Simulation summary

When NbSe (C2/m) is calculated with r2SCAN+rVV10, the D<sub>calc</sub> is 7.43 g/cm^3, the energy relative to the most stable decomposition products is 38 meV atom⁻¹, the cohesive energy of the solid is 5.61 eV/atom and the DOS at E<sub>F</sub> is 0.46 per eV per atom.